Calculated properties

Crystal, Space group, Theory, Result, experiment
gold, -, WC, density of states within about 0.2 eV of the Fermi level 0.285 states/eV per atom; mean Fermi velocity 13.37 10⁵ m/s; shear modulus (Hill average) 23.61 GPa; Young's modulus (Hill average) 67.75 GPa; elastic constant C11 191.0 GPa; elastic constant C12 164.7 GPa, "shear modulus = 27 GPa (fcc), Young's modulus = 80 GPa, C11 = 186 GPa (fcc), C12 = 162 GPa (cubic, single crystal, 298 K, adiabatic)"
AgInOTe, P3m1, DFT (r2SCAN), density of states within about 0.2 eV of the Fermi level 0.399 states/eV per atom; mean Fermi velocity 4.900 10⁵ m/s, -